Relaxed structures from a DFT study of the aqueous cleavage of the Si-Ge bond of SiF3-Ge(GeH3)3 (a cluster model of SiGe) by F⁻; 3 further explicit waters

They can include metastable forms and fragments. Learned potentials proposed many of the starting structures.

The reactants' complex (4 F, 4 Ge, 15 H, 3 O and 1 Si atoms, charge -1, singlet), relaxed in B3LYP-D4 in a continuum of water:
27
pbc="F F F"
F -0.979 1.005 2.209
Si -0.471 1.235 0.696
F -1.046 2.757 0.491
F 1.104 1.582 0.719
Ge -1.356 0.05 -1.161
Ge 0.567 -0.533 -2.548
Ge -2.862 1.554 -2.352
Ge -2.513 -1.949 -0.382
F 2.548 -0.704 2.64
O 3.81 -0.562 0.343
O 0.429 -0.998 1.254
O 2.177 1.557 3.86
H 0.1 -1.285 -3.81
H 1.334 0.734 -2.977
H 1.525 -1.447 -1.754
H -3.461 0.828 -3.574
H -2.106 2.805 -2.843
H -4.017 2.005 -1.435
H -1.521 -3.111 -0.189
H -3.227 -1.673 0.956
H -3.567 -2.367 -1.428
H 3.345 -0.61 1.221
H 3.11 -0.706 -0.311
H 1.247 -0.885 1.83
H 0.742 -1.507 0.491
H 2.345 0.682 3.409
H 2.743 1.546 4.645

The products' complex (4 F, 4 Ge, 15 H, 3 O and 1 Si atoms, charge -1, singlet), relaxed in B3LYP-D4 in a continuum of water:
27
pbc="F F F"
F -0.246 2.153 2.424
Si -0.702 2.93 0.986
F 0.843 2.835 0.459
F -1.081 4.268 1.848
Ge 0.936 -0.819 -0.744
Ge 3.119 -0.411 -1.745
Ge -0.816 -0.053 -2.253
Ge 0.633 -3.194 -0.296
F -1.132 3.733 -0.443
O -1.828 1.733 0.711
O -2.17 -0.898 1.517
O -0.168 -0.471 3.435
H 3.246 -1.171 -3.083
H 4.261 -0.883 -0.819
H 3.328 1.093 -2.031
H -0.681 -0.784 -3.607
H -2.222 -0.354 -1.693
H -0.716 1.463 -2.522
H 0.809 -4.014 -1.592
H -0.785 -3.473 0.251
H 1.654 -3.711 0.74
H -2.333 1.851 -0.107
H -2.035 0.023 1.194
H -0.864 -0.781 2.814
H -1.849 -1.464 0.798
H 0.855 -0.057 0.593
H -0.054 0.459 3.164

An intermediate (4 F, 4 Ge, 15 H, 3 O and 1 Si atoms, charge -1, singlet), relaxed in B3LYP-D4 in a continuum of water:
27
pbc="F F F"
F 0.896 2.806 0.211
Si 0.877 1.594 -0.987
F 2.449 1.229 -0.632
F 0.761 2.741 -2.159
Ge -1.056 0.611 0.028
Ge -0.826 0.329 2.443
Ge -1.818 -1.491 -0.945
Ge -2.873 2.218 -0.276
F 0.919 0.381 -2.224
O 3.041 -0.153 1.827
O 1.67 -2.36 0.858
O 1.872 -2.151 -1.88
H -2.22 0.319 3.111
H -0.011 1.478 3.074
H -0.134 -1.003 2.804
H -0.964 -2.692 -0.484
H -1.781 -1.448 -2.488
H -3.277 -1.776 -0.521
H -4.173 1.717 0.392
H -3.177 2.45 -1.774
H -2.522 3.589 0.346
H 2.964 0.464 1.081
H 2.556 -0.952 1.513
H 1.745 -2.312 -0.126
H 0.731 -2.197 1.038
H 2.796 -2.153 -2.174
H 1.553 -1.24 -2.054

An intermediate (4 F, 4 Ge, 15 H, 3 O and 1 Si atoms, charge -1, singlet), relaxed in B3LYP-D4 in a continuum of water:
27
pbc="F F F"
F -0.549 -0.597 -2.113
Si -1.761 -0.293 -0.903
F -3.002 -0.009 0.26
F -2.79 0.171 -2.105
Ge -0.334 1.297 0.18
Ge -1.624 2.949 1.427
Ge 1.145 2.486 -1.351
Ge 1.078 0.164 1.819
F 1.191 -3.902 1.906
O 1.994 -1.495 -1.723
O 0.545 -3.385 -0.372
O -1.758 -1.94 -0.549
H -2.376 2.301 2.612
H -0.717 4.06 2.007
H -2.68 3.638 0.532
H 1.922 3.604 -0.62
H 2.185 1.544 -1.998
H 0.347 3.153 -2.496
H 0.253 -0.816 2.682
H 1.736 1.185 2.776
H 2.215 -0.64 1.152
H 2.429 -0.908 -1.085
H 1.141 -1.052 -1.919
H 0.921 -3.663 0.958
H 1.186 -2.774 -0.815
H -0.316 -2.897 -0.414
H -2.381 -2.184 0.151

An intermediate (4 F, 4 Ge, 15 H, 3 O and 1 Si atoms, charge -1, singlet), relaxed in B3LYP-D4 in a continuum of water:
27
pbc="F F F"
F -3.059 -2.114 1.855
Si -2.637 -2.057 0.223
F -3.108 -0.498 0.145
F -2.216 -1.999 -1.422
Ge 1.53 0.738 0.454
Ge 3.143 2.578 0.83
Ge 0.129 1.946 -1.202
Ge 0.083 1.243 2.403
F -3.774 -3.176 -0.122
O -0.031 -1.474 -2.968
O 1.089 -2.181 -0.786
O -1.065 -2.513 0.578
H 2.53 3.982 1.113
H 4.099 2.801 -0.378
H 4.093 2.313 2.035
H -1.318 1.383 -1.305
H 0.686 1.805 -2.654
H -0.064 3.482 -1.011
H -1.223 0.399 2.418
H -0.4 2.717 2.564
H 0.771 0.914 3.762
H -0.929 -1.522 -2.579
H 0.737 -1.895 -1.716
H 0.243 -2.378 -0.244
H 1.45 -1.319 -0.363
H -0.881 -2.642 1.521
H 0.121 -0.533 -3.152

An intermediate (4 F, 4 Ge, 15 H, 3 O and 1 Si atoms, charge -1, singlet), relaxed in B3LYP-D4 in a continuum of water:
27
pbc="F F F"
F 1.514 -2.617 2.244
Si 1.251 -1.324 1.194
F 0.34 -2.363 0.175
F 2.696 -1.622 0.375
Ge 0.745 0.639 -0.232
Ge 2.786 1.747 -1.009
Ge -0.547 0.329 -2.29
Ge -0.46 2.437 0.917
F 1.955 -0.264 2.325
O -2.647 -0.774 0.856
O -2.101 -2.772 -0.923
O -0.426 -1.048 2.184
H 3.742 2.099 0.161
H 3.605 0.856 -1.979
H 2.517 3.074 -1.764
H -0.308 1.458 -3.327
H -0.205 -0.999 -3.011
H -2.074 0.303 -2.029
H -1.984 2.165 1.007
H -0.314 3.823 0.238
H 0.029 2.617 2.378
H -1.167 -2.688 -0.638
H -2.618 0.081 0.397
H -2.574 -1.455 0.141
H -2.104 -2.484 -1.849
H -0.365 -0.301 2.803
H -1.285 -0.918 1.655

An intermediate (4 F, 4 Ge, 15 H, 3 O and 1 Si atoms, charge -1, singlet), relaxed in B3LYP-D4 in a continuum of water:
27
pbc="F F F"
F -1.937 -4.769 0.491
Si -1.689 -3.162 0.443
F -1.89 -3.154 -1.216
F -2.988 -2.202 0.635
Ge 0.62 1.387 0.733
Ge 0.345 3.793 1.305
Ge 2.05 1.852 -1.25
Ge -1.5 1.275 -0.57
F -1.388 -3.133 2.087
O 0.662 -1.643 -2.034
O -0.125 -2.516 0.204
O 1.392 -1.606 1.967
H -0.749 4.04 2.387
H -0.04 4.758 0.142
H 1.634 4.419 1.916
H 1.47 2.752 -2.385
H 3.407 2.523 -0.881
H 2.489 0.551 -1.999
H -2.759 1.109 0.333
H -1.588 0.068 -1.553
H -1.831 2.509 -1.466
H -0.047 -1.034 -2.308
H 1.439 -1.065 -1.924
H 0.494 -2.182 0.989
H 0.209 -2.177 -0.72
H 1.069 -1.762 2.87
H 1.252 -0.632 1.803

A reactant or product on its own (3 F, 4 Ge, 9 H and 1 Si atoms, singlet), relaxed in B3LYP-D4 in a continuum of water:
17
pbc="F F F"
F 1.381 2.529 -1.55
Si 0.359 2.199 -0.351
F -0.966 3.034 -0.725
F 0.973 2.987 0.911
Ge -0.016 -0.105 0.017
Ge 2.185 -1.148 0.171
Ge -1.272 -0.265 2.104
Ge -1.291 -0.909 -1.905
H 1.997 -2.652 0.444
H 2.993 -0.519 1.321
H 2.951 -0.962 -1.153
H -1.559 -1.75 2.393
H -0.448 0.329 3.263
H -2.604 0.498 1.982
H -0.506 -0.66 -3.206
H -1.53 -2.421 -1.736
H -2.648 -0.184 -1.979
